Simulation summary

Formula	Space group	Theory	Reflectance at 450 nm [%]	Reflectance at 550 nm [%]	Reflectance at 633 nm [%]	Reflectance at 650 nm [%]
tetragonal Pd12TaMg3	P4/mmm	DFT-r2SCAN	55	62	64	64
ScRh2Ge	P4/mmm	DFT-r2SCAN	53	48	50	50
Co3Al9Si	P63/mmc	DFT-r2SCAN	56	60	60	60
rhombohedral Y4P3	R-3m	r²SCAN+rVV10	33	23	37	40
cubic Pt2Zn2O7	Fd-3m	DFT-r2SCAN	18	13	14	14
hexagonal Pd6SiAs2	P-62m	DFT-r2SCAN	53	60	55	54
skutterudite Ru4LaAs12	-	DFT-r2SCAN	50	48	47	47
tetragonal Pt14MoNb	P4/mmm	DFT-r2SCAN	68	70	72	72
rhombohedral Pu2BrCl4	R-3m	r²SCAN+U	15	12	11	11
tetragonal Pd6TaTe	P4/mmm	DFT-r2SCAN	52	58	56	56
rhombohedral Pd2RhMo	R3m	DFT-r2SCAN	70	70	71	72
orthorhombic SnPt6Mg5	Cmmm	DFT-r2SCAN	55	54	60	62
tetragonal Ru4LuB4	I41/acd	DFT-r2SCAN	53	56	56	56
tetragonal AlGaAu2La	P4/nmm	DFT-r2SCAN	49	57	59	60
rhombohedral TaRb2Po3O12	R-3m	DFT-r2SCAN	19	15	17	16
tetragonal Rh2MgSc	P4/mmm	DFT-r2SCAN	50	54	53	52
trigonal Al2Co2Si	P-3m1	DFT-r2SCAN	31	40	43	44
tetragonal Au2Pd5Ta	I4/mmm	DFT-r2SCAN	60	63	65	65
hexagonal Ca3N	P63/mcm	r²SCAN+rVV10	16	20	65	65
hexagonal MoSc6Sb2	P-62m	DFT-r2SCAN	43	43	54	56
tetragonal In3La	I4/mmm	DFT-r2SCAN	67	74	72	72
hexagonal In3RhSc3Ge2	P-62m	DFT-r2SCAN	53	49	48	48
tetragonal ZnAu5Cu2	I4/mmm	DFT-r2SCAN	47	62	78	82
Ta2Pd3Pt4	C2/m	DFT-r2SCAN	53	55	54	54
cubic InCo3B	Pm-3m	DFT-r2SCAN	39	51	54	55
monoclinic Al2GaAg	C2/c	DFT-r2SCAN	79	78	79	79
Rh7Bi	Fm-3m	DFT-r2SCAN	63	75	73	73
tetragonal BiAg4Mg5	P4/mmm	DFT-r2SCAN	81	83	82	81
orthorhombic Ni4ScSi	Cmmm	DFT-r2SCAN	52	58	61	62
tetragonal Pd7MnSb2	I4/mmm	DFT-r2SCAN	57	59	61	61
D019 AlZr3	-	DFT-r2SCAN	57	55	55	55
rhombohedral InMg3Sc	R3m	DFT-r2SCAN	55	63	65	65